DFT results

According to DFT (PBE), KLiPbN₂ (potassium lithium lead nitride) [#115] has a bulk modulus K of 42 GPa.
According to DFT (PBEsol), In₄Se₃ (tetraindium triselenide) [#58] (under biaxial strain of +2.4% in the (001) plane) has an E_strained − E_unstrained of 4.582 meV per atom and a mean in-plane stress (negative in compression) of 1.086 GPa.
According to DFT (PBEsol), AlCu [R-3m] (+2.4% uniaxial strain along [0001], other dimensions held) has an electronic density of states near the Fermi level (within about 0.2 eV) of 0.305 states/eV per atom, a mean magnitude of the group velocity on the Fermi surface of 9.517 10⁵ m/s, an E_strained − E_unstrained of 5.908 meV per atom and a uniaxial stress σ (positive in tension) of 6.028 GPa.
At the DFT (r2SCAN) level, Pd₃Ni₃GeSi₂ [#174] (remark: doubtful: it includes the strain energy of another functional's geometry) shows an E_f of -0.56 eV atom⁻¹.